| Formula | System | Theory | Remark | E_seg at the most stable segregation site, relative to a substitutional site in bulk NiSi₂ (negative if bound) [eV] |
|---|---|---|---|---|
| Cu substituting for Ni at the Σ3 (111)[1-10] symmetric tilt grain boundary in fluorite NiSi2 | one solute atom per 0.88 nm² | r2SCAN | not checked against measurements | -0.77 |
| P_Si at the coincidence-site-lattice interface between Si-terminated NiSi₂(111) and N-terminated TiN(111) | one solute atom per 0.88 nm², matched at 7:12 surface cells, rotated by 10.9°, TiN strained by -2.8% and -2.8% | r2SCAN | not checked against measurements; an idealized interface, with no sites tried inside the TiN | -0.87 |
| B substituting for Si at the metastable form of the coincidence interface of Si-terminated NiSi2(111) with O-terminated α-quartz SiO2(0001) | one solute atom per 0.88 nm², matched at 7:4 surface cells, rotated by 19.1°, SiO2 strained by 2.4% and 2.4% | PBEsol | not checked against measurements; an idealized interface, with no sites tried inside the SiO2; the partner has distorted; the clean interface may be only metastable | -1.21 |